First-principles data

hybrid DFT (HSE06) predicts that n-type conduction in SrGeO3 (space group P-1) has a Seebeck coefficient α for a doping density of 1e+18/cm³ at 600 K of -473 μV K⁻¹, a Seebeck coefficient α for a doping density of 1e+19/cm³ at 600 K of -278 μV K⁻¹ and a Seebeck coefficient α for a doping density of 1e+20/cm³ at 600 K of -111 μV K⁻¹.
r2SCAN with spin–orbit coupling gives holes in MoSeS (space group P-6m2) (remark: The undoped crystal's own electrons and holes change the coefficient by 10 μV/K or more up to 10¹⁸ per cm³ at 600 K and up to 10¹⁹ at 900 K, and the second set's often at heavier doping and lower temperature too. Those values hang on the gap, and on giving electrons and holes the same relaxation time. r2SCAN usually makes a gap too narrow. HSE06 gives these bands a gap of 0.97 eV) a Seebeck coefficient α for a doping density of 1e+18/cm³ at 600 K of 529 μV K⁻¹, a Seebeck coefficient α for a doping density of 1e+19/cm³ at 600 K of 406 μV K⁻¹, a Seebeck coefficient α for a doping density of 1e+20/cm³ at 600 K of 223 μV K⁻¹ and a Seebeck coefficient α for a doping density of 1e+21/cm³ at 600 K of 85 μV K⁻¹.
r2SCAN with spin–orbit coupling gives valence-band holes in C3H12NNaO8P2 (space group P-1) (remark: The holes are so heavy that they may hop rather than move in bands, which the calculation assumes) a Seebeck coefficient α for a doping density of 1e+18/cm³ at 600 K of 726 μV K⁻¹, a Seebeck coefficient α for a doping density of 1e+19/cm³ at 600 K of 528 μV K⁻¹, a Seebeck coefficient α for a doping density of 1e+20/cm³ at 600 K of 328 μV K⁻¹ and a Seebeck coefficient α for a doping density of 1e+21/cm³ at 600 K of 114 μV K⁻¹.
HSE06 with spin–orbit coupling gives electrons in MgAlBO4 (space group Pnma) a Seebeck coefficient α for a doping density of 1e+18/cm³ at 600 K of -484 μV K⁻¹, a Seebeck coefficient α for a doping density of 1e+19/cm³ at 600 K of -289 μV K⁻¹ and a Seebeck coefficient α for a doping density of 1e+20/cm³ at 600 K of -117 μV K⁻¹.
HSE06 with spin–orbit coupling predicts that holes in CuHg2InS4 (space group Pmn21) has a Seebeck coefficient α for a doping density of 1e+18/cm³ at 600 K of 663 μV K⁻¹, a Seebeck coefficient α for a doping density of 1e+19/cm³ at 600 K of 469 μV K⁻¹, a Seebeck coefficient α for a doping density of 1e+20/cm³ at 600 K of 276 μV K⁻¹ and a Seebeck coefficient α for a doping density of 1e+21/cm³ at 600 K of 111 μV K⁻¹.
HSE06 with spin–orbit coupling gives valence-band holes in cubic perovskite PbZrO3 a Seebeck coefficient α for a doping density of 1e+18/cm³ at 600 K of 693 μV K⁻¹, a Seebeck coefficient α for a doping density of 1e+19/cm³ at 600 K of 496 μV K⁻¹, a Seebeck coefficient α for a doping density of 1e+20/cm³ at 600 K of 310 μV K⁻¹ and a Seebeck coefficient α for a doping density of 1e+21/cm³ at 600 K of 174 μV K⁻¹.
r2SCAN with spin–orbit coupling predicts that n-type conduction in hexagonal Na3Bi (space group P6_3/mmc) (remark: The undoped crystal's own electrons and holes change the coefficient by 10 μV/K or more up to 10¹⁸ per cm³ at 300 K, up to 10¹⁹ at 600 K and up to 10¹⁹ at 900 K, and the second set's often at heavier doping and lower temperature too. Those values hang on the gap, and on giving electrons and holes the same relaxation time. r2SCAN can close a real gap. HSE06 gives these bands a gap of 0.02 eV) has a Seebeck coefficient α for a doping density of 1e+18/cm³ at 600 K of -60 μV K⁻¹ and a Seebeck coefficient α for a doping density of 1e+19/cm³ at 600 K of -84 μV K⁻¹.
HSE06 with spin–orbit coupling gives valence-band holes in Rb2GeSi3O9 (space group P6_3/m) a Seebeck coefficient α for a doping density of 1e+18/cm³ at 600 K of 766 μV K⁻¹, a Seebeck coefficient α for a doping density of 1e+19/cm³ at 600 K of 567 μV K⁻¹, a Seebeck coefficient α for a doping density of 1e+20/cm³ at 600 K of 369 μV K⁻¹ and a Seebeck coefficient α for a doping density of 1e+21/cm³ at 600 K of 175 μV K⁻¹.
HSE06 with spin–orbit coupling gives valence-band holes in elpasolite Rb2NaYF6 (remark: The holes are so heavy that they may hop rather than move in bands, which the calculation assumes) a Seebeck coefficient α for a doping density of 1e+18/cm³ at 600 K of 875 μV K⁻¹, a Seebeck coefficient α for a doping density of 1e+19/cm³ at 600 K of 677 μV K⁻¹, a Seebeck coefficient α for a doping density of 1e+20/cm³ at 600 K of 478 μV K⁻¹ and a Seebeck coefficient α for a doping density of 1e+21/cm³ at 600 K of 279 μV K⁻¹.
r2SCAN with spin–orbit coupling gives n-type conduction in Ba5BiSbO2 (space group P4/mmm) (remark: The undoped crystal's own electrons and holes change the coefficient by 10 μV/K or more up to 10¹⁸ per cm³ at 600 K and up to 10¹⁹ at 900 K, and the second set's often at heavier doping and lower temperature too. Those values hang on the gap, and on giving electrons and holes the same relaxation time. r2SCAN usually makes a gap too narrow. HSE06 gives these bands a gap of 0.52 eV) a Seebeck coefficient α for a doping density of 1e+18/cm³ at 600 K of -279 μV K⁻¹, a Seebeck coefficient α for a doping density of 1e+19/cm³ at 600 K of -239 μV K⁻¹ and a Seebeck coefficient α for a doping density of 1e+20/cm³ at 600 K of -94 μV K⁻¹.
HSE06 with spin–orbit coupling gives n-type conduction in TeSeO4 (space group Cc) a Seebeck coefficient α for a doping density of 1e+18/cm³ at 600 K of -665 μV K⁻¹, a Seebeck coefficient α for a doping density of 1e+19/cm³ at 600 K of -466 μV K⁻¹, a Seebeck coefficient α for a doping density of 1e+20/cm³ at 600 K of -270 μV K⁻¹ and a Seebeck coefficient α for a doping density of 1e+21/cm³ at 600 K of -91 μV K⁻¹.
hybrid DFT (HSE06) gives n-type conduction in Ge3Si2O(PO4)6 (space group P-31c) a Seebeck coefficient α for a doping density of 1e+18/cm³ at 600 K of -527 μV K⁻¹, a Seebeck coefficient α for a doping density of 1e+19/cm³ at 600 K of -330 μV K⁻¹, a Seebeck coefficient α for a doping density of 1e+20/cm³ at 600 K of -151 μV K⁻¹ and a Seebeck coefficient α for a doping density of 1e+21/cm³ at 600 K of -28 μV K⁻¹.
HSE06 with spin–orbit coupling predicts that valence-band holes in wolframite-type GaNbO4 has a Seebeck coefficient α for a doping density of 1e+18/cm³ at 600 K of 833 μV K⁻¹, a Seebeck coefficient α for a doping density of 1e+19/cm³ at 600 K of 635 μV K⁻¹, a Seebeck coefficient α for a doping density of 1e+20/cm³ at 600 K of 437 μV K⁻¹ and a Seebeck coefficient α for a doping density of 1e+21/cm³ at 600 K of 244 μV K⁻¹.
r2SCAN with spin–orbit coupling gives n-type conduction in ZnGa2GeN4 (space group I-42m) a Seebeck coefficient α for a doping density of 1e+18/cm³ at 600 K of -368 μV K⁻¹, a Seebeck coefficient α for a doping density of 1e+19/cm³ at 600 K of -182 μV K⁻¹ and a Seebeck coefficient α for a doping density of 1e+20/cm³ at 600 K of -57 μV K⁻¹.
HSE06 with spin–orbit coupling predicts that n-type conduction in La2ZrS5 (space group Pnma) has a Seebeck coefficient α for a doping density of 1e+18/cm³ at 600 K of -536 μV K⁻¹, a Seebeck coefficient α for a doping density of 1e+19/cm³ at 600 K of -340 μV K⁻¹, a Seebeck coefficient α for a doping density of 1e+20/cm³ at 600 K of -160 μV K⁻¹ and a Seebeck coefficient α for a doping density of 1e+21/cm³ at 600 K of -44 μV K⁻¹.
r2SCAN with spin–orbit coupling predicts that holes in Mg2Zn3SeS4 (space group I-4m2) has a Seebeck coefficient α for a doping density of 1e+18/cm³ at 600 K of 743 μV K⁻¹, a Seebeck coefficient α for a doping density of 1e+19/cm³ at 600 K of 545 μV K⁻¹, a Seebeck coefficient α for a doping density of 1e+20/cm³ at 600 K of 350 μV K⁻¹ and a Seebeck coefficient α for a doping density of 1e+21/cm³ at 600 K of 169 μV K⁻¹.